Compound	Space group	System	Method	Remark	Result
LaAlO$_{3}$ with the perovskite structure	-	(001) film at +3% biaxial strain, space group Imma	r2SCAN+rVV10	not checked against measurements	O-projected weight of the valence band edge 0.96; La contribution to the conduction band minimum 0.88; O contribution to the conduction band minimum 0.12
tetragonal BTO	-	nitrogen incorporated on the oxygen sublattice (NO), on the 2c site with 2 Ti neighbours at a mean 1.99 Å	r2SCAN	the perfect host is probably unstable at 0 K	nearest-neighbour N–O distance, charge state +5 1.25 angstrom; Δr(N) from the lattice site, q = +5 1.07 angstrom; nearest-neighbour N–O distance, charge state +4 1.32 angstrom; Δr(N) from the lattice site, q = +4 1.60 angstrom; nearest-neighbour N–O distance, charge state +2 1.36 angstrom; Δr(N) from the lattice site, q = +2 0.19 angstrom
amorphous 1:2:1 indium-gallium-zinc oxide	-	O atom (bonded to 1 Ga and 2 Zn; 3.37 Å from the defect) at an O vacancy (charge 0; the missing O was bonded to 1 In and 2 Ga; nearest metals Ga at 1.4 Å, In at 1.7 Å, Ga at 2.9 Å, Zn at 3.3 Å and Ga at 3.4 Å)	LAK on r2SCAN geometries	such values missed their lab check; a learned potential made the glass	nuclear quadrupole coupling constant C_Q of ¹⁷O 4.29 MHz
parallel-stacked bilayer MoS$_{2}$ in AbA BcB registry	-	at +1% biaxial strain, sites lettered from the bottom, anions in capitals	HSE06 on r2SCAN+rVV10 geometries	not checked against measurements	valence-band maximum (VBM) at Γ vs. vacuum above the slab -5.915 eV; VBM weight on layer 1 from the bottom 47 %; VBM weight on layer 2 from the bottom 53 %; conduction band edge at K with respect to the vacuum level above the slab -4.454 eV; CBM weight on layer 1 from the bottom 100 %; CBM weight on layer 2 from the bottom 0.00 %
CoSi$_{2}$ (cobalt disilicide)	Fm$\bar{3}$m, cubic	native silicon interstitial (Si$_\text{i}$), in an open site, not as a dumbbell, lowest such form found	PBEsol + dilute-defect thermodynamics	not checked against measurements	Arrhenius formation energy at 300 °C at exact stoichiometry 2.18 eV; apparent defect formation energy at 300 °C, 0.2 at.% excess Co 2.47 eV; apparent defect formation energy at 300 °C, 0.2 at.% excess Si 2.00 eV
reaction Ru(acac)3* → Ru(acac)2* + acac* on Ru(0001) precovered with 3.8 NH per nm²	-	1.59 nm² cell, acac: acetylacetonate	rev-vdW-DF2	this method missed its lab check on clean surfaces' barriers; the barrier may be too high, as the path starts above the reactants' lowest state; DFT didn't follow the whole path; the clean surface's value is doubtful	transition-state energy relative to that on the clean surface, both referenced to the gas phase 1.19 eV
gas-phase dissociative ionization e⁻ + SnMe2(OH)2 → SnMe2(OH) + OH⁺ + 2 e⁻	-	-	PBE0-D3(BJ)//ωB97X-D3(BJ)	not checked against measurements	minimum energy thermochemically required for the reaction at 0 K 16.86 eV
amorphous InGaZnO$_{4}$ generated with a cooling rate of 270 K/ps	-	In atom (bonded to 5 O at 2.04 to 2.41 Å), defect-free, quenched sample 6	HSE06 on r2SCAN geometries	such values missed their lab check, which had only other elements; a learned potential made the glass	¹¹⁵In NMR quadrupolar coupling parameter C_Q 251 MHz
Rh(Me-amd) adsorbed on Rh(111)	-	Me-amd: N,N'-dimethylacetamidinate	RPBE//rev-vdW-DF2	the same calculation in rev-vdW-DF2 missed its lab check	energy of formation from Rh(s), CH$_{4}$(g), NH$_{3}$(g) and H$_{2}$(g) 6.65 eV
Ruddlesden-Popper Ca3Ti2O7	-	stress-free	PBEsol	not checked against measurements	energy relative to 2 perovskite CaTiO3 + 1 rock-salt CaO 87.0 meV per formula unit
sulfur-doped InP (F-43m) with a dopant concentration of 7.3×10²⁰ atoms/cm³ (3.7% of the phosphorus replaced)	-	periodic array of neutral dopants, at the undoped r2SCAN+rVV10 lattice, no spin-orbit coupling	LAK on r2SCAN geometries	not checked against measurements	number of free electrons donated by each dopant atom 1
reaction Mo(PhMe)2(g) + 10 CH3OH(g) → Mo(s) + 10 CO(g) + 14 CH4(g)	-	-	optB88-vdW//rev-vdW-DF2	this method missed its lab check, putting depositions too far uphill	electronic reaction energy ΔE$_{r}$ -0.24 eV; Gibbs free energy of reaction at 200 °C and 1 bar partial pressure of each gas -10.40 eV; Gibbs free energy of reaction at 300 °C and 1 bar partial pressure of each gas -12.21 eV; Gibbs free energy of reaction at 400 °C and 1 bar partial pressure of each gas -14.01 eV
aqueous-phase scission of the germanium–silicon bond in GeH$_{2}$(SiH$_{3}$)-SiH$_{3}$ (a molecular model for SiGe) by NH$_{3}$	-	3 further explicit waters, etchant at 1 mol/L, direct path with no adduct	r2SCAN-D4/SMD//B3LYP-D4	this method missed its lab check; no saddle was found, so a constrained structure stands in for it	free energy ΔG at 25 °C of the first activated complex, in which Ge-N forms as Ge-Si breaks, taking the separated reactants as zero 172.7 kJ/mol
amorphous Si$_{3}$N$_{4}$ with 4.3×10¹⁴ cm⁻² NH$_{2}$ and 4.3×10¹⁴ cm⁻² NH	-	reaction C3H7Cl2Si* + H* → C3H8 + Cl2Si* at a full inhibitor layer of trichloro(propyl)silane (bound by Si(nPr)Cl3 + H* → SiC3H7Cl2* + HCl; 2.6 per nm²), 1.16 nm² cell	rev-vdW-DF2//r2SCAN+rVV10	r2SCAN+rVV10 missed its lab check on layers' densities and losses; its edge-sharing tetrahedra may be unusually reactive; one patch of a glass that a learned potential made; the slab has a lower form	reaction barrier 3.16 eV; energy of reaction to the adsorbed products 0.49 eV; E$_{rxn}$, separated final state 0.55 eV; desorption energy E$_{des}$ of the gas-phase product 0.06 eV
gas-phase reaction Rh(MeCp)(CO)2 → Rh(CO)2 + MeCp	-	-	a collision-limit estimate on ωB97M(2)//PBE0-D3(BJ)	not checked against measurements; far from the other functionals	upper limit of log10 k∞ (k∞ in s⁻¹) at 200 °C -24.2; upper limit of log10 k∞ (k∞ in s⁻¹) at 300 °C -16.3; upper limit of log10 k∞ (k∞ in s⁻¹) at 400 °C -10.8
amorphous 2:1:3 indium-gallium-zinc oxide	-	O atom (bonded to 1 In and 2 Zn; 2.87 Å from the defect) at an O vacancy holding two H (charge +2; as one H on metal and a hydroxyl; the missing O was bonded to 1 In and 2 Zn; nearest metals Zn at 1.9 Å, In at 2.2 Å, Zn at 2.4 Å, In at 3.1 Å and Zn at 3.6 Å)	r2SCAN	such values missed their lab check; a learned potential made the glass; the sign means little, as η is near 1	nuclear quadrupole coupling constant C_Q of ¹⁷O 2.24 MHz; quadrupolar asymmetry 0.90
amorphous In-Ga-Zn oxide (In:Ga:Zn = 10:1:1)	-	O atom (bonded to 4 In; 2.61 Å from the defect) at an O vacancy holding two H (charge 0; as two H on metals; the missing O was bonded to 3 In and 1 Zn; nearest metals In at 2.1 Å, In at 2.2 Å, Zn at 2.3 Å, In at 3.1 Å and In at 3.2 Å)	r2SCAN	such values missed their lab check; a learned potential made the glass	nuclear quadrupole coupling constant C_Q of ¹⁷O -2.91 MHz; quadrupolar asymmetry 0.54
TiSi$_{2}$ (titanium disilicide)	Fddd, orthorhombic	isolated 1.07 nm thick (001) slab, with a the shortest axis and c the longest, 5 atomic layers, with 5.1 O atoms/nm² adsorbed in an ordered layer on the top face, 300 K, current along [100]	r2SCAN	not checked against measurements	ballistic conductance per unit width 6.10 G₀/nm; ballistic electrical conductance divided by cross-section area 0.444 ×10¹⁵ S/m²; ballistic conductance per unit area normalised by its bulk value 0.663; conductivity relative to bulk at the same constant relaxation time 0.381
H/Si(001)-(2×1) (fully covered apart from the reacting sites)	-	band of the Ge-H stretch of GeH bonded to Ge and two Si (one mode per cell) at the reacting site after the step AsH3(g) → AsH2* + H* (at the two atoms of one dimer (bare Ge and bare Ge)), 2.4 nm² cell	rev-vdW-DF2	the product may have lower forms	average length of the stretching bonds 1.554 angstrom
the aqueous equilibrium [SiO2(OH)2]²⁻ + HF ⇌ [SiO2F(OH)]²⁻ + H2O	-	-	LC-ωPBE-D3(BJ)/SMD//B3LYP-D4 with no outer waters	not checked against measurements, and ωB97M-V/SMD's mean absolute error on binding constants is 8.1 log units	log K at 25 °C 10.4
oxygen vacancy in 2:1:1 amorphous In-Ga-Zn oxide (In:Ga:Zn cation ratio)	-	Fermi level at the conduction band minimum, against ½O2	HSE06 (relaxed in HSE06)	a learned potential made the glass; not checked against measurements	std. dev. over samples of E$_{f}$ at the most stable site, charge +2 0.13 eV; std. dev. over samples of E$_{f}$ at the most stable site, charge 0 0.26 eV
wurtzite-type Zn$_{0.67}$Mg$_{0.33}$O containing Zr at 4.17% of cation sites and charge-balancing cation vacancies at 4.17% of cation sites	-	stress-free, one quasi-random Zn28Mg16Zr2O48 cell	r2SCAN+rVV10	not checked against measurements	cell length a 3.292 angstrom; lattice constant c 4.992 angstrom
V_O near the Al$_{2}$O$_{3}$/4H-SiC(0001) interface	-	5.9 Å into the amorphous Al2O3 from interface 1, the Si face, (0001), of 4H-SiC against Al2O3, at a site bonded to 3 Al	HSE06	one site in one model; a metastable level; includes a wider rearrangement of the stack; not converged with the cell's size; this method missed its lab check	optical charge-transition level from charge +1 to 0, relative to the 4H-SiC VBM 2.89 eV; energy gained by relaxing the defect in charge state 0 from the geometry of charge state +1 1.49 eV; optical charge-transition level from charge 0 to +1, relative to the 4H-SiC VBM -0.05 eV; energy gained by relaxing the defect in charge state +1 from the geometry of charge state 0 1.46 eV; 1D configuration coordinate offset ΔQ, charge states +1/0 2.8 amu^½ Å
gas-phase negative ion formation via e⁻ + HOI → IO⁻ + H	-	-	r2SCAN-D4//ωB97X-D3(BJ)	not checked against measurements	minimum energy thermochemically required for the reaction at 0 K 1.71 eV